Simulation summary

HfSSe, sheet; DFT-PBE; conduction band minimum below the vacuum level: 4.9 eV
iron cobalt zinc carbide Fe₃Co₃Zn₂C₂ [No. 99]; DFT-PBEsol; volume: 10 Å^3/atom
copper scandium oxide CuScO₂ [No. 194], same cell size and shape as CuGaO₂; DFT-r2SCAN; C11: 333.9 GPa; C12: 161.3 GPa; C13: 196.7 GPa; C33: 623.0 GPa; C44: -3.29 GPa
ordered Mg₀.₅Zn₀.₅O [No. 123], uniaxial strain ∥ [110]: +3%; rigid-ion Morse (force field); strain-induced change in total energy: 5.468 meV atom⁻¹; uniaxial tensile stress (negative in compression): 5.914 GPa
La-Ir compound LaIr₃ [No. 166], pressure: 16 GPa; LAK; volume: 18 Å^3/atom
BaC₂Cl₂N₂S₂Sn [No. 6], ε_biax = -0.8% in the (001) plane; DFT-PBEsol; first-shell Sn bond distance (max.): 2.948 angstrom; out-of-plane strain normal to (001): 1.331 %
bct Sn [No. 139]; DFT-PBEsol; density of electronic states g(E) within roughly 0.2 eV on either side of the Fermi level: 0.538 states/eV per atom; average Fermi velocity: 15.09 10⁵ m/s; G_VRH: 12.73 GPa; Hill-averaged Young's modulus: 35.49 GPa; C11: 60.74 GPa; C12: 49.91 GPa; vs observed: Sn (β, I41/amd): shear modulus = 18 GPa, Young's modulus = 49.9 GPa (293 K)
ordered Ge₁.₅Si₁.₅N₄ [No. 5], uniaxial strain ∥ [001]: -4.5%; PET-OMat-S (machine-learned potential); strain-induced change in total energy: 13.94 meV atom⁻¹; uniaxial tensile stress (negative in compression): -9.421 GPa
MgS2 [R-3m], started as R-3m; DFT-r2SCAN; enthalpy of formation: -1.0 eV per atom
ordered Zr₀.₅Ti₀.₅O₂ [No. 115], pressure: 2 GPa; DFT-PBEsol; a: 3.471 angstrom; c: 5.121 angstrom; D_calc: 5.465 g/cm3; mean NN distance: 1.981 angstrom; minimum first-shell distance around Zr: 2.011 angstrom; first-shell Zr bond distance (max.): 2.011 angstrom; vs observed: Zr0.5Ti0.5O2 (orthorhombic, Pbcn) at ambient pressure: density = 5.15 g/cm³ (theoretical density from unit cell)
ordered Hf₀.₆Ti₀.₄N [No. 71]; DFT-PBE; enthalpy of formation: -1.7 eV per atom
rhombohedral BaTiO3 [R3m]; RPBE; static k value: 27; vs observed: static permittivity = 500 (trigonal perovskite, 173 to 203 K, approximate, below 100 MHz)
C₂Ge₂PbSi₃ [No. 35]; DFT-r2SCAN; a: 6.348 angstrom; unit cell dimension b: 7.906 angstrom; c: 5.372 angstrom; D_calc: 5.676 g/cm3; mean NN distance: 2.106 angstrom; minimum first-shell distance around Pb: 2.498 angstrom
ordered CdSe₀.₂Te₀.₈ [No. 44]; DFT-r2SCAN; D_calc: 5.641 g/cm3; mean NN distance: 2.768 angstrom; a: 4.582 angstrom; unit cell dimension b: 22.91 angstrom; c: 6.459 angstrom; average of the 4 shortest interatomic distances from the Cd site: 2.804 angstrom
tantalum oxide Ta₂O₅ [No. 12]; DFT-PBEsol; D_calc: 7.583 g/cm3; mean NN distance: 1.929 angstrom; a: 13.01 angstrom; unit cell dimension b: 3.845 angstrom; c: 3.868 angstrom; β (conventional cell): 90.11 degrees; vs observed: Ta2O5 (orthorhombic): density = 8.27 g/cm³
Pt-Sn compound Pt₂Sn [No. 194], pressure: 10 GPa; DFT-PBEsol; volume: 16 Å^3/atom
InScZnO4 [R3m], at 4 GPa; rev-vdW-DF2; orientationally averaged effective hole mass (harmonic average): 1.801 m_0
W-Mn compound WMn [No. 65]; DFT-PBE; density of electronic states g(E) within roughly 0.2 eV on either side of the Fermi level: 0.772 states/eV per atom; average Fermi velocity: 4.944 10⁵ m/s; spin polarisation near the Fermi level: 35.42 %; maximum local spin moment: 1.664 μB
O₃SbTl [No. 148]; PET-OMAD-S (machine-learned potential) (remark: doubtful: it relaxed to a cell whose proportions differ from the given one's by over 8%); K_0: 20 GPa
BiHgPRu [No. 160]; DFT-r2SCAN; calculated energy band gap: 0.0 eV
tantalum tungsten molybdenum phosphide TaWMoP₃ [No. 38]; revTPSS; calculated energy band gap: 0.0 eV
ordered Sn₀.₂₅Si₀.₇₅O₂ [No. 71], ε_biax = -1% in the (001) plane; MS2; calculated energy band gap: 4.0 eV
Gd-Co-Al compound Gd₃Co₆Al₂ [No. 229]; PBE+U; net magnetic moment μ: 1.6 μB/atom
Sb2RuAlO6 [C2/m]; DFT-r2SCAN; density of electronic states g(E) within roughly 0.2 eV on either side of the Fermi level: 0.192 states/eV per atom; spin polarisation near the Fermi level: -87.18 %; maximum local spin moment: 0.762 μB